SrMg₁₁Al (C2/m, #12) | r2SCAN | shear modulus: 27.2 GPa | E-modulus: 65.9 GPa | Poisson ratio: 0.21 | ρ: 2.03 g/cm³ | B: 38.1 GPa | universal anisotropy factor A_U: 0.17
Cu₂HgSiTe₂S₂ (C2, #5) | r2SCAN | DOS effective mass m_d* of the conduction band: 0.12 m_e | N_C (300 K): 1.1e+18 per cm³ | energy difference between the first and second conduction bands: 1.34 eV | effective mass of a hole (m*_h): 0.38 m_e | hole DOS effective mass: 0.60 m_e | effective DOS N_v (T = 300 K): 1.2e+19 per cm³
La₈Ir₄Au (R3̄m, #166) | r2SCAN | absorption cross section per particle volume (C_abs/V) for a small sphere immersed in water, 400 to 700 nm: 20 μm²/μm³ | absorption cross section per particle volume (C_abs/V) for a small sphere immersed in water, 700 to 1350 nm: 6.9 μm²/μm³
SrCu₅In (I4̄m2, #119) | r2SCAN | imaginary part of the dielectric constant due to interband transitions at 3 eV: 9.2 | imaginary part of the dielectric constant due to interband transitions at 5 eV: 4.8
Sc₃Te (P4/mmm, #123) | r2SCAN | μ_0M_s: 0.004 T | spin polarisation at the Fermi level: -19 %
Ba₂ScPuO₆ (Fm3̄m, #225) | r2SCAN | μ_0M_s: 0.23 T
Y₃RhPt₂AlSn₂ (Amm2, #38) | r2SCAN | L* (CIELAB colour): 75 | a* value: 0.00 | CIELAB b* (+ yellow, − blue): 0.00 | colour coordinate C* (CIELAB): 0.00
Ba₂Ag₁₂Al₅ (R3̄m, #166) | r2SCAN | shortest Al–Al distance: 2.66 Å | Ag–Al nearest-neighbor distance: 2.70 Å | Ba–Ag nearest-neighbor distance: 3.45 Å
VTe₄ (P4/mcc, #124) | r2SCAN+rVV10 | magnetization M: 0.00 μB/atom
YHfCo₄ (F4̄3m, #216) | r2SCAN | Y magnetic moment: -0.25 Bohr magnetons | Hf magnetic moment: -0.42 Bohr magnetons | Co magnetic moment: 1.36 Bohr magnetons
Sc₈O₂N (P3̄m1, #164) | r2SCAN | volume per atom: 19.1 Å³ per atom
Ba₈As₂P₃ (Cmmm, #65) | r2SCAN+rVV10 | formation enthalpy: -1.21 eV per atom
CsPH2Cl8 (P-1) | r2SCAN+rVV10 | barycentre of the filled part of the Cl 3p band referenced to the valence band edge E_v: -1.89 eV
Sr7Al4Si9 (Fmm2) | r2SCAN | bulk modulus K: 51 GPa
V2Ir2Pd (P4/mbm) | r2SCAN | average QTAIM atomic volume of V: 9.1 Å^3 | average QTAIM atomic volume of Ir: 18.6 Å^3 | average QTAIM atomic volume of Pd: 17.1 Å^3
Y₄RhCu₂Zn (R3̄m, #166) | r2SCAN | Y 4d electron count per atom (filled states): 2.3 | barycentre of the filled part of the Y 4d band referenced to the Fermi energy: -1.99 eV | Rh 4d electron count per atom (filled states): 8.4 | barycentre of the filled part of the Rh 4d band referenced to the Fermi energy: -2.44 eV | Cu 3d electron count per atom (filled states): 9.7 | barycentre of the filled part of the Cu 3d band referenced to the Fermi energy: -3.08 eV